Calculated properties

amorphous GeSbTe (atomic ratio Ge:Sb:Te = 14:24:62) / r2SCAN+rVV10 (remark: a learned potential made the glass) / vibrational specific heat (harmonic, T = 100 K) 0.175 kJ/(kg K) / vibrational specific heat (harmonic, T = 150 K) 0.192 kJ/(kg K) / vibrational specific heat (harmonic, T = 200 K) 0.200 kJ/(kg K) / vibrational specific heat (harmonic, T = 250 K) 0.203 kJ/(kg K) / vibrational specific heat (harmonic, T = 300 K) 0.205 kJ/(kg K) / vibrational specific heat (harmonic, T = 400 K) 0.208 kJ/(kg K)
amorphous Hf<sub>23.9</sub>Al<sub>11.3</sub>O<sub>64.8</sub> / r2SCAN (remark: a learned potential made the glass) / static relative permittivity 15.989
amorphous CoNbP (atomic ratio Co:Nb:P = 79:10:11) / r2SCAN (remark: a learned potential made the glass) / mass density ρ<sub>m</sub> 8.49 g cm⁻³
amorphous Si–Zr–O–N (33.6 at.% Si, 5.5 at.% Zr, 26.8 at.% O and 34.1 at.% N) / r2SCAN+rVV10 (remark: a learned potential made the glass; this method failed its lab check; its conductivities tend to be low) / κ<sub>AF</sub>(100 K) 0.420 W/(m K) / κ<sub>AF</sub>(150 K) 0.635 W/(m K) / κ<sub>AF</sub>(200 K) 0.797 W/(m K) / κ<sub>AF</sub>(250 K) 0.919 W/(m K) / κ<sub>AF</sub>(400 K) 1.14 W/(m K) / κ<sub>AF</sub>(500 K) 1.22 W/(m K)
amorphous Fe64Co18B10P8 / r2SCAN (remark: a learned potential made the glass; this method failed its lab check) / vibrational contribution to the thermal conductivity at 300 K 0.92 W/(m K)
amorphous Zn<sub>25.2</sub>Ga<sub>11.7</sub>Al<sub>4.5</sub>In<sub>3.6</sub>O<sub>55</sub> / r2SCAN (remark: a learned potential made the glass) / static relative permittivity 12.964
amorphous Hf<sub>28.3</sub>Zr<sub>5</sub>O<sub>66.7</sub> / r2SCAN+rVV10 (remark: a learned potential made the glass) / vibrational specific heat (harmonic, T = 500 K) 0.339 kJ/(kg K) / vibrational specific heat (harmonic, T = 600 K) 0.350 kJ/(kg K)
amorphous Sn<sub>23.7</sub>Si<sub>9.7</sub>O<sub>66.7</sub> / r2SCAN+rVV10 (remark: a learned potential made the glass) / vibrational specific heat (harmonic, T = 100 K) 0.174 kJ/(kg K) / vibrational specific heat (harmonic, T = 150 K) 0.260 kJ/(kg K) / vibrational specific heat (harmonic, T = 200 K) 0.329 kJ/(kg K) / vibrational specific heat (harmonic, T = 250 K) 0.382 kJ/(kg K) / vibrational specific heat (harmonic, T = 300 K) 0.424 kJ/(kg K) / vibrational specific heat (harmonic, T = 400 K) 0.481 kJ/(kg K)
amorphous Hf<sub>17.2</sub>Ti<sub>6.1</sub>Ta<sub>5.8</sub>Zr<sub>3.2</sub>O<sub>67.6</sub> / r2SCAN+rVV10 (remark: a learned potential made the glass; this method failed its lab check; its conductivities tend to be low) / Allen-Feldman thermal conductivity at 300 K 0.828 W/(m K) / thermal diffusivity at 300 K 0.334 mm²/s
amorphous FeCoY (atomic ratio Fe:Co:Y = 66:20:14) / r2SCAN (remark: a learned potential made the glass) / vibrational specific heat (harmonic, T = 100 K) 0.239 kJ/(kg K) / vibrational specific heat (harmonic, T = 150 K) 0.313 kJ/(kg K) / vibrational specific heat (harmonic, T = 200 K) 0.349 kJ/(kg K) / vibrational specific heat (harmonic, T = 250 K) 0.369 kJ/(kg K) / vibrational specific heat (harmonic, T = 300 K) 0.380 kJ/(kg K) / vibrational specific heat (harmonic, T = 400 K) 0.392 kJ/(kg K)
amorphous ZrO<sub>2</sub>, P-for-Zr substitution, site average / HSE06 (remark: this method missed its lab check; a learned potential made the glass) / E<sub>t</sub> − E<sub>V</sub>, vertical transition 0 → +1 1.03 eV / E<sub>c</sub> − E<sub>vert</sub>(0→+1) 4.18 eV / E<sub>t</sub> − E<sub>V</sub>, vertical transition 0 → -1 4.62 eV / E<sub>c</sub> − E<sub>vert</sub>(0→-1) 0.60 eV / E<sub>t</sub> − E<sub>V</sub>, vertical transition -1 → 0 1.18 eV / E<sub>c</sub> − E<sub>vert</sub>(-1→0) 4.03 eV
amorphous Ta<sub>20.1</sub>Hf<sub>6.9</sub>Zr<sub>3</sub>O<sub>70</sub> / r2SCAN+rVV10 (remark: a learned potential made the glass) / dens. 7.921 g cm⁻³ / elastic modulus (E) 104.483 GPa / average cation coordination 5.933 / avg. bond length 2.023 Å / formation energy -3.225 eV atom⁻¹
amorphous Hf56Ta20Si14La10 oxide / r2SCAN+rVV10 (remark: a learned potential made the glass) / dens. 7.765 g cm⁻³ / elastic modulus (E) 111.507 GPa / average cation coordination 5.980 / avg. bond length 2.089 Å / formation energy -3.477 eV atom⁻¹
amorphous GaGeTe (atomic ratio Ga:Ge:Te = 8:14:78) / r2SCAN+rVV10 (remark: a learned potential made the glass; this method failed its lab check; its conductivities tend to be low) / κ<sub>AF</sub>(600 K) 0.129 W/(m K)
amorphous SnO<sub>2</sub>, vacancy on the O site, average over sites, Fermi level at the valence band maximum, referenced to the O<sub>2</sub> molecule / r2SCAN (remark: the same calculation in HSE06 failed its lab check; a learned potential made the glass; only 2 of 6 sites gave a value) / ΔE<sub>f</sub> (charge state -2) 7.68 eV
amorphous Si–Zr–O–N (33 at.% Si, 2.5 at.% Zr, 51.6 at.% O and 12.9 at.% N) / r2SCAN+rVV10 (remark: a learned potential made the glass; the cells have voids; this method failed its lab check; its conductivities tend to be low) / κ<sub>AF</sub>(100 K) 0.407 W/(m K) / κ<sub>AF</sub>(150 K) 0.592 W/(m K) / κ<sub>AF</sub>(200 K) 0.726 W/(m K) / κ<sub>AF</sub>(250 K) 0.824 W/(m K) / κ<sub>AF</sub>(400 K) 1.00 W/(m K) / κ<sub>AF</sub>(500 K) 1.07 W/(m K)